Computed values

With transition-state theory on HSE06-D3(BJ)//r2SCAN+rVV10, we obtain for the etch step (*Si)3SiF + NH3(g) → (*Si)3Si(NH2) + HF(g) (NH3 replacing F) on (111) surface of silicon with every outermost atom terminated by a single fluorine atom (lateral cell size: 1.15 nm²) (remark: r2SCAN+rVV10 missed its lab check on barriers; the products lie above the transition state) a log10 of the rate of crossing the barrier in s⁻¹ (from the gas at 1 Torr, per free site, 25 °C) of -1.7, a log10 of the rate of crossing the barrier in s⁻¹ (from the gas at 1 Torr, per free site, 250 °C) of -0.4, a log10 of the rate of crossing the barrier in s⁻¹ (from the gas at 1 Torr, per free site, 600 °C) of 0.4, a log10 of the rate constant of crossing the barrier in s⁻¹ (from the adsorbed state, 25 °C) of 5.4 and a log10 of the rate constant of crossing the barrier in s⁻¹ (from the adsorbed state, 250 °C) of 8.3.
Calculations on the reaction O-GaMe2* + H → O-GaMe(CH2)* + H2 (hydrogen abstraction by a radical; following O-H* + GaMe3 → O-GaMe2* + CH4; the grafted Ga is bonded to one O and one OH of the surface) on α-cristobalite SiO2(101) surface with 4.9 single silanol groups/nm² (computational cell spanning 1.63 nm^2) with transition-state theory on RPBE//r2SCAN+rVV10 (remark: not checked against measurements) yield a log10 of the rate of crossing the barrier in s⁻¹ (from the gas at 1 Torr, per free site, 100 °C) of 2.5, a log10 of the rate of crossing the barrier in s⁻¹ (from the gas at 1 Torr, per free site, 200 °C) of 3.0, a log10 of the rate of crossing the barrier in s⁻¹ (from the gas at 1 Torr, per free site, 300 °C) of 3.4 and a log10 of the rate of crossing the barrier in s⁻¹ (from the gas at 1 Torr, per free site, 400 °C) of 3.7.
Calculations on the etch step (*GeF)(*Si)2SiF + HF(g) → (*Si)2SiF2 + *GeHF (HF breaking the Si-Ge dimer bond) on (100) surface of Si0.5Ge0.5 in the 2×1 reconstruction with one F at each end of every dimer (scission of the 2.47 Å bond at the Si center initially coordinated by one F (1.60 Å), two Si (2.35, 2.36 Å) and one Ge (2.47 Å), 1.22 nm² cell) with transition-state theory on HSE06-D3(BJ)//r2SCAN+rVV10 (remark: r2SCAN+rVV10 missed its lab check on barriers; one random arrangement of the alloy) yield a log10 of the rate of crossing the barrier in s⁻¹ (from the gas at 1 Torr, per free site, 25 °C) of -13.6, a log10 of the rate of crossing the barrier in s⁻¹ (from the gas at 1 Torr, per free site, 250 °C) of -6.5, a log10 of the rate of crossing the barrier in s⁻¹ (from the gas at 1 Torr, per free site, 600 °C) of -2.6, a log10 of the rate constant of crossing the barrier in s⁻¹ (from the adsorbed state, 25 °C) of -9.0, a log10 of the rate constant of crossing the barrier in s⁻¹ (from the adsorbed state, 250 °C) of 0.4 and a log10 of the rate constant of crossing the barrier in s⁻¹ (from the adsorbed state, 600 °C) of 5.4.
With transition-state theory on HSE06-D3(BJ)//r2SCAN+rVV10 with a CCSD(T) cluster correction, we obtain for the reaction H(g) + Cl* → HCl(g) (abstraction by a radical) at a surface Ge atom on Cl-covered Ge(111) (1.25 nm² cell) (remark: r2SCAN+rVV10 missed its lab check on barriers) a log10 of the rate of crossing the barrier in s⁻¹ (from the gas at 1 Torr, per free site, 300 °C) of 4.4, a log10 of the rate of crossing the barrier in s⁻¹ (from the gas at 1 Torr, per free site, 400 °C) of 4.7 and a log10 of the rate of crossing the barrier in s⁻¹ (from the gas at 1 Torr, per free site, 500 °C) of 4.9.